Task: estimate the r²SCAN+rVV10//rev-vdW-DF2 result for CH3C(CH)CH2* on Ru(10-15) (remark: the same calculation in rev-vdW-DF2 missed its lab check).
Answer: ΔE_form (ref. CH4(g) and H2(g)) 2.43 eV

Q: What does RPBE//rev-vdW-DF2 give for OSiO adsorbate on RuAl(100), Al-terminated (remark: the same calculation in rev-vdW-DF2 missed its lab check)?
A: The formation energy taking H2O(g), SiH4(g) and H2(g) as reference states is -2.46 eV.

Task: estimate the ωB97M(2)//PBE0-D3(BJ) result for the gas-phase reaction Sc(iPr)3 → ScH(iPr)2 + propene (remark: not checked against measurements; the saddle lies below the separated products).
Answer: one-step enthalpy of the transition state relative to the reactants at 298 K 70.2 kJ mol⁻¹

Q: What does B2GP-PLYP-D3(BJ)//ωB97X-D3(BJ) give for the Cl⁻ + CoCl(OH2)⁺ ion-pair channel of gas-phase CoCl2(OH2) under electron impact (remark: not checked against measurements)?
A: The thermodynamic threshold energy at 0 K is 7.73 eV.

Q: What does r2SCAN give for a substitutional Pt atom in diamond cubic Si (Fd-3m) (charge-neutral) (remark: rough, as its electronic state depends on the k-points; rough, as an atom is too loosely held to be harmonic)?
A: The Pt–Si stretching force constant for the 3 nearest Si neighbors is 8.5 eV/Å² and the Pt–Si stretching force constant for the 4th nearest Si atom is 9.3 eV/Å².

Task: estimate the PBE0-D3(BJ)/SMD//B3LYP-D4 result for the aqueous cleavage of the Ge-Si bond of Ge(GeH3)2(OH)-SiH3 (a cluster model of SiGe) by HF2⁻ (3 further explicit waters, etchant at 1 mol/L, direct path with no adduct) (remark: this method missed its lab check; the change with temperature is unreliable; ωB97M-V's barriers for Ge and SiGe are far above those from measured etch rates).
Answer: base-10 logarithm of the per-bond Eyring rate in s⁻¹ at 80 °C and an etchant concentration of 1 mol L⁻¹ -10.2

Task: estimate the HSE06 on r²SCAN geometries result for an O atom (bonded to 2 Ga and 1 Zn; 3.44 Å from the defect) at an O vacancy holding two H (charge 0; as two H on metals; the missing O was bonded to 1 In, 1 Ga and 1 Zn; nearest metals Ga at 1.7 Å, Zn at 1.8 Å, In at 2.7 Å, Zn at 2.8 Å and In at 3.5 Å) in a-InGaZnO4 at a low density of 5.24 g/cm³ (remark: such values missed their lab check; a learned potential made the glass).
Answer: ¹⁷O NMR quadrupolar coupling parameter C_Q 4.86 MHz

Q: What does RPBE//r²SCAN+rVV10 give for the reaction O-SiMe2(NMe2)* → O-SiHMe2* + MeN=CH2 (β-hydride elimination; following O-H* + SiMe2(NMe2)2 → O-SiMe2(NMe2)* + HNMe2; the grafted Si is bonded to one O of the surface) on silanol-terminated SiO2(101) in the α-cristobalite structure, α_OH = 4.9 OH/nm² (single silanols only) (in-plane supercell area 1.63 nm²) (remark: not checked against measurements)?
A: The activation energy E_a is 3.44 eV and the E_b,rev referenced to the adsorbed products is 1.83 eV.

Q: What does PBEsol give for substitutional S on the Si site at the Si-terminated CoSi2(111)/β-Si3N4(0001) coincidence interface (interfacial solute density of one atom per 0.49 nm², 4:1 surface cells in coincidence at 0°, Si3N4 side strained by -1.2% and -1.2%) (remark: the same calculation in r2SCAN missed its lab check; an idealized interface, with no sites tried inside the Si3N4; the fracture surfaces are metastable)?
A: The Rice-Wang change in work of separation per solute atom, solute on the CoSi2 fracture surface (negative if embrittling) is -1.72 eV.

Task: estimate the harmonic transition-state theory on optB88-vdW//rev-vdW-DF2 result for the reaction Rh(cod)(Cp)* + O* → Rh(cyclo[CCHCHCHCH])(cod)* + OH* on Rh(111) (cod: 1,5-cyclooctadiene) (remark: the same calculation in rev-vdW-DF2 missed its lab check on barriers).
Answer: log10 of the forward rate constant in site⁻¹ s⁻¹ at 200 °C and unit coverages 1.9, log10 of the forward rate constant in site⁻¹ s⁻¹ at 300 °C and unit coverages 3.9, log10 of the forward rate constant in site⁻¹ s⁻¹ at 400 °C and unit coverages 5.3 and 300 °C reverse rate constant per site at unit coverages, log10(k/s⁻¹) -10.7

Task: estimate the scalar-relativistic Hartree-Fock result for a pair of neutral Ne and Hg atoms in vacuum (lowest potential curve found, separated-atom asymptote set to zero) (remark: not checked against measurements).
Answer: interaction energy at a separation of 0.6 Å 683.6 eV, interaction energy at a separation of 0.7 Å 403.4 eV, interaction energy at a separation of 0.8 Å 248.0 eV, interaction energy at a separation of 0.9 Å 157.4 eV, interaction energy at a separation of 1 Å 102.4 eV and interaction energy at a separation of 1.1 Å 67.42 eV

Task: estimate the B3LYP-D4/C-PCM result for TS1 of aqueous Si-N scission by H2F3⁻ (silicon nitride modeled as the cluster Si(NHSiH3)2(OH)-NHSiH3) (3 further explicit waters, etchant at 1 mol/L, associative path; at this point: Si-F forms).
Answer: internuclear distance of the scissile Si–N bond to the leaving group 1.848 Å, magnitude of the imaginary vibrational frequency 91 cm⁻¹, forming Si–F bond distance 2.434 Å and angle between the forming bond and the leaving-group bond 74 °

Q: What does r2SCAN give for wz-AlN:Zn,Zr with 8.33% Zn and 8.33% Zr as percentages of all cation sites ((0001) film, +1% epitaxial strain, one Al40Zn4Zr4N48 SQS supercell, single-domain state) (remark: not checked against measurements)?
A: The C11 is 342 GPa, the C12 is 128 GPa, the C13 is 111 GPa, the C33 is 296 GPa and the C44 is 110 GPa.

Task: estimate the HSE06-D3(BJ)//r²SCAN+rVV10 result for the reaction N-H* + SiH3(NMe2) → N-SiH3* + HNMe2 (first ligand exchange) on (0001) face of β-Si3N4 bearing 6.0 NH2 and 6.0 NH per 100 Å² (A_cell = 1.50 nm²) (remark: not checked against measurements).
Answer: E_ads before reaction (negative = bound) -0.43 eV, ΔE from infinitely separated reactants to infinitely separated products -0.42 eV, energy of the adsorbed products relative to the separated reactants, prior to desorption -0.69 eV and gaseous product desorption energy 0.27 eV

Q: What does scalar-relativistic r²SCAN give for a pair of neutral Cs and Ta atoms in vacuum (lowest electronic state found, classical scattering, repulsive part of the potential, vs. center-of-mass energy) (remark: not checked against measurements)?
A: The cross section for momentum transfer at an energy of 100 eV is 5.95 Å², the cross section for momentum transfer at an energy of 300 eV is 3.79 Å², the cross section for momentum transfer at an energy of 1000 eV is 2.15 Å² and the cross section for momentum transfer at an energy of 3000 eV is 1.20 Å².

Q: What does r2SCAN give for wurtzite Al0.67Sc0.33N with Ga on 16.7% of the cation sites ((0001) film at -3% biaxial strain, one quasi-random Al24Sc16Ga8N48 cell, single domain) (remark: the same calculation in r2SCAN+rVV10 missed its lab check)?
A: The out-of-plane d33,f of a substrate-clamped film is 4.10 pm/V.

Q: What does CCSD(T)//ωB97X-D3(BJ) give for the unimolecular decomposition of FeBr2(CO)(g) to FeBr(CO)(g) and Br(g) (remark: not checked against measurements)?
A: The dissociation energy at 0 K is 3.00 eV.

Q: What does r²SCAN+rVV10 give for a B atom (in B2H5; bonded to 3 H and B, and to 3 Mo of the surface) of reacted B2H6 (split into B2H5 (on Mo) and H (on Mo)) on adsorbate-free Mo(110) (areal coverage of 0.89 per square nanometer) (remark: other products may be lower)?
A: The shortest B–H bond is 1.28 Å, the longest B-H bond distance is 1.30 Å, the bond length d(B-B) is 1.82 Å, the closest B–Mo contact distance to the surface is 2.34 Å, the largest B(adsorbate)–Mo(surface) bond distance is 2.44 Å and the height above the topmost non-hydrogen atom of the adsorbate-free surface is 1.7 Å.

Task: estimate the DD-RSH-CAM result for a Zn-on-Sc substitution in ordered Sc0.125Al0.875N (Cm) (chemically ordered alloy).
Answer: minimum Zn–N interatomic distance in charge state 0 1.95 Å, displacement of Zn from the lattice site in charge state 0 0.13 Å, minimum Zn–N interatomic distance in charge state -1 2.01 Å and displacement of Zn from the lattice site in charge state -1 0.06 Å

Task: estimate the LAK on r²SCAN geometries result for an O atom (bonded to 3 In and 1 Zn; 3.96 Å from the defect) at an O vacancy holding two H (charge 0; as two H on metals; the missing O was bonded to 2 In and 1 Ga; nearest metals Ga at 1.8 Å, In at 2.1 Å, Zn at 3.0 Å, In at 3.2 Å and Zn at 3.4 Å) in In-Ga-Zn oxide (amorphous, 5:1:6 metal atomic ratio) (remark: such values missed their lab check; a learned potential made the glass; includes a lasting rearrangement of the glass).
Answer: ¹⁷O NMR quadrupolar coupling parameter C_Q -2.81 MHz

Task: estimate the rev-vdW-DF2 result for polar α-In2Se3-type monolayer In2Te3 covered with a monolayer of BN (√3×√3 on 1×1 cells, rotated by 30°, the polar layer strained to fit, the polar layer's dipole away from BN, which lies on its sixfold side) (remark: not checked against measurements).
Answer: E_VBM − E_vac (top side) -5.404 eV and CBM energy referenced to the top-surface vacuum level -4.791 eV

Q: What does B2GP-PLYP-D3(BJ)//ωB97X-D3(BJ) give for the gas-phase dissociative electron attachment e⁻ + GaMe2(NCO) → GaMe(NCO) + CH3⁻ (remark: not checked against measurements)?
A: The thermodynamic threshold energy at 0 K is 3.23 eV.

Task: estimate the RPBE//rev-vdW-DF2 result for Ni(tmeda) adsorbed on Ni-terminated δ-Ni2Si(100) (axes b < a < c) (tmeda: tetramethylethylenediamine) (remark: the same calculation in rev-vdW-DF2 missed its lab check).
Answer: ΔE_f [Ni(s), CH4(g), NH3(g), H2(g) reference] 6.30 eV

Task: estimate the r²SCAN+rVV10 result for ZrO2:(Y,Ta) in the polar Pca2₁ phase, on 6.25% and 6.25% of cation sites respectively ((001) film, equibiaxial strain 0%, one SQS realization, cell contents Zr28Y2Ta2O64).
Answer: mass density 6.282 g/cm3 and effective polar phonon frequency 301 cm⁻¹